MoW3S2Se6 [#156], I_S (next to 3 Mo), substitution level 1/6 | GGA-PBE (remark: doubtful) | net magnetic moment of the simulation cell (spin only) 0.313 μ_B | highest spin magnetic moment among all atomic sites 0.071 μ_B
SnGeSiN4 [#11], B_Ge, 16.7% B substitution | GGA-PBE (remark: doubtful: the moment doesn't fit the electron count, so bands are partly filled on this k-mesh) | net magnetic moment of the simulation cell (spin only) 0.884 μ_B | highest spin magnetic moment among all atomic sites 0.231 μ_B
Mg2GeSiO6 [#146], In_Ge, substitution level 1/4 | AM05 (remark: doubtful) | net magnetic moment of the simulation cell (spin only) 0.002 μ_B | highest spin magnetic moment among all atomic sites 0.000 μ_B
CdGdCsTe3 [#63], neutral Te_i, 36 atoms/cell | r²SCAN (remark: doubtful) | net magnetic moment of the simulation cell (spin only) 42 μ_B
RbO3Cl [#160], neutral Va_Rb, 35 atoms/cell | PBEsol+D3(BJ) | net magnetic moment of the simulation cell (spin only) 0.987 μ_B | highest spin magnetic moment among all atomic sites 0.048 μ_B
SnTiSe4 [#156], neutral Ti_i, 24 atoms/cell | r²SCAN (remark: doubtful: the moment doesn't fit the electron count, so bands are partly filled on this k-mesh) | net magnetic moment of the simulation cell (spin only) 3.265 μ_B | highest spin magnetic moment among all atomic sites 0.798 μ_B
CaF2 [Fm-3m], neutral F vacancy, 24-atom cell | r2SCAN+D3(BJ)-ATM | net magnetic moment of the simulation cell (spin only) 1 μ_B | highest spin magnetic moment among all atomic sites 0.030 μ_B
Al6Sb5As [Pm], neutral Sb vacancy (site 4 of 5), 24-atom cell | HSE (remark: doubtful) | net magnetic moment of the simulation cell (spin only) 0.000 μ_B | highest spin magnetic moment among all atomic sites 0.000 μ_B
In3TlN4 [#156], Hg_In (site 2 of 3), substitution level 1/12 | PBE+D3 (remark: doubtful) | net magnetic moment of the simulation cell (spin only) 0.000 μ_B | highest spin magnetic moment among all atomic sites 0.000 μ_B
Bi2Sb2STe5 [#8], Sn_Sb (site 1 of 2), substitution level 1/6 | r2SCAN+D3(BJ) (remark: doubtful: the moment doesn't fit the electron count, so bands are partly filled on this k-mesh) | net magnetic moment of the simulation cell (spin only) 0.556 μ_B | highest spin magnetic moment among all atomic sites 0.064 μ_B
CaGe2O5 [#2], neutral Va_Ge (site 3 of 3), 32 atoms/cell | DFT-LDA | net magnetic moment of the simulation cell (spin only) 4 μ_B | highest spin magnetic moment among all atomic sites 0.732 μ_B
MoSSe, As_S in a sheet, 25% As substitution | PW91 (remark: doubtful) | net magnetic moment of the simulation cell (spin only) 0.386 μ_B | highest spin magnetic moment among all atomic sites 0.067 μ_B
Cd2MgS2Se [#8], P_S (next to 3 Cd and 1 Mg), at a (11-20) biaxial strain of -2.4% (ordered structure's axes), site fraction 1/8 | GGA-PBEsol (remark: doubtful: the moment doesn't fit the electron count, so bands are partly filled on this k-mesh) | net magnetic moment of the simulation cell (spin only) 0.717 μ_B | highest spin magnetic moment among all atomic sites 0.151 μ_B
Zn2Mg2SeTe3 [#6], Sb_Te (site 3 of 3), biaxially strained by +2% in (001) (hexagonal {0001}), doped at 1 in 12 | GGA-PBEsol (remark: doubtful) | net magnetic moment of the simulation cell (spin only) 0.232 μ_B | highest spin magnetic moment among all atomic sites 0.048 μ_B
β-Li3PO4, N_O (site 2 of 3), substitution level 1/16 | GGA-PBEsol | net magnetic moment of the simulation cell (spin only) 0.999 μ_B | highest spin magnetic moment among all atomic sites 0.517 μ_B
Al3GaO6 [R3], Cd substituting for Ga, 1 in 4 | r²SCAN | net magnetic moment of the simulation cell (spin only) 1 μ_B | highest spin magnetic moment among all atomic sites 0.115 μ_B